DFT results

[PET-OMat-S (machine-learned potential)] rhombohedral RhNiCu₂ [R3̄m, #166]: lowest zone-centre optic mode frequency (negative when imaginary) = 78.34 cm^-1
[PBEsol] monoclinic Nb₂W₂Mo₃ [C2/m, #12]: lowest zone-centre optic mode frequency (negative when imaginary) = 112.1 cm^-1